Calculated properties

When rhombohedral MgSi₁₀C₁₀ (space group R3m) is calculated with DFT-PBEsol, the formation energy is -0.23 eV per atom.

We ran DFT-HSE06 on tetragonal ordered Ta₀.₂₅Nb₀.₇₅BO₄ (space group P4̄m2) and found that its formation energy is -2.70 eV per atom.